Calculations on gaseous NC4H8 (name: the neutral radical of the pyrrolidino ligand) with ωB97X-D3(BJ) yield a least positive Hirshfeld partial charge among the CH2 groups of 0.01 e, a maximum Hirshfeld partial charge among the CH2 groups of 0.07 e, a net atomic charge of nitrogen in the Hirshfeld scheme of -0.17 e, a lowest Hirshfeld spin population among the CH2 groups of 0.01, a highest integrated spin density on one CH2 moiety (Hirshfeld partitioning) of 0.12 and a spin population (Hirshfeld) of the nitrogen atom of 0.75. Calculations on gaseous 1-C6H12 (name: 1-hexene) with ωB97X-D3(BJ) yield a least positive Hirshfeld partial charge among the CH2 groups of -0.02 e, a maximum Hirshfeld partial charge among the CH2 groups of 0.02 e, a q_Hirshfeld(CH group) of 0.00 e and a q_Hirshfeld(CH3 group) of 0.00 e.